Formula	Space group	Case	Functional	Remark	Computed minimum direct band gap [eV]	lab value
wurtzite indium monoantimonide	-	-	PBE0	doubtful: the run may have ended in a false, metastable or unconverged electronic or spin state	0.357	InSb (zincblende, F-43m): band gap 0.17 eV (300 K)
monoclinic ZnP₂O₆ (zinc metaphosphate)	Cc	biaxially strained by +2% in the (001) plane	HSEsol	-	6.709	-